Simulation summary

According to DFT (PBEsol), MnCo3Ni (R3m) has a formation energy from the elements of 0.04 eV per atom.

At the WC level, BaCdPF (P4/nmm) shows a formation energy from the elements of -2.01 eV per atom.

At the LAK level, Mo2Co (Fm-3m) shows a formation energy from the elements of 0.87 eV per atom.

At the PET-MAD-S 1.6 (machine-learned potential) level, InBiS2 (P-6m2) shows a formation energy from the elements of -0.16 eV per atom.

According to BLYP, TiSn2SiO8 (P-1) (remark: doubtful: it includes the strain energy of another functional's geometry) has a formation energy from the elements of -2.09 eV per atom.

According to DFT-LDA, Pb4GeSn3 (P2) has a formation energy from the elements of 0.15 eV per atom.

According to SevenNet-l3i5 (machine-learned potential), HfSiO4 (P2) has a formation energy from the elements of -3.04 eV per atom. Experiment gives HfSiO4 (hafnon (zircon structure), I41/amd) a formation enthalpy of -2050.6 kJ/mol (298 K, drop solution calorimetry).

At the SevenNet-0 (machine-learned potential) level, Pt2SSe3 (C2/m) (remark: doubtful: it includes the strain energy of another functional's geometry) shows a formation energy from the elements of -0.34 eV per atom.

According to DFT (PBE), MoReS4 (P-6m2) (remark: doubtful: it includes the strain energy of another functional's geometry) has a formation energy from the elements of -0.58 eV per atom.

According to r2SCAN meta-GGA, SrC2N2S2 (C2/c) has a formation energy from the elements of -0.63 eV per atom.

According to DFT (PBEsol), Na3CuCl4 (P-43m) (remark: doubtful: it includes the strain energy of another functional's geometry) has a formation energy from the elements of -1.40 eV per atom.

According to MACE-MPA-0 (machine-learned potential), Sn3Si5 (Amm2) has a formation energy from the elements of 0.14 eV per atom.